Q: What does DFT-r2SCAN give for MgAuAl4Ge2 in R-3m?
A: The states at the Fermi level is 0.14 per eV per atom.

Q: What does r²SCAN+U give for rhombohedral AgCuS2O8 in No. 148?
A: The Curie temperature is 40 K, the mean field temperature is 82 K, the Curie Weiss temperature is 82 K and the magnon bandwidth is 32 meV.

Q: What does DFT-r2SCAN give for monoclinic Pt2Pd5Ti5 in No. 12?
A: The absorption of a small sphere in water (400 to 700 nm) is 11 μm²/μm³ and the absorption of a small sphere in water (700 to 1350 nm) is 4.4 μm²/μm³.

Task: estimate the DFT-r2SCAN result for tetragonal Al3ZnAg4Sr2 in No. 115.
Answer: absorption of a small sphere in water (400 to 700 nm) 28 μm²/μm³ and absorption of a small sphere in water (700 to 1350 nm) 4.0 μm²/μm³